PBEsol on HSE06 geometries predicts that Al on Si's site next to a vacancy of Si in diamond cubic Si [Fd-3m] (charge -2, spin 1/2, about C2h symmetry, nucleus: Si with 4 Si at 2.35 to 2.36 Å, 3.98 Å from the atom with the most spin, mean of 4 alike) has a net spin on the atom (in its Voronoi cell) of 0.015 electrons.